Calculations on an O atom (bonded to 1 In, 2 Ga and 1 Zn; 3.55 Å from the defect) at interstitial H (charge -1; as H on metal; nearest metals Zn at 1.7 Å, Ga at 1.8 Å, Zn at 2.7 Å, Ga at 2.9 Å and Zn at 3.0 Å) in amorphous form of InGaZnO4 with r²SCAN (remark: not checked against measurements; a learned potential made the glass; usually not the lowest form at this charge; without the cell's charged background, about 0.2 eV higher per unit of positive charge; with the core hole its sign may differ) yield a ΔEB(O 1s, initial state) with respect to the pristine-film O average of 0.44 eV and a ΔEB(O 1s, initial state) with respect to the same site in the defect-free cell of -0.01 eV.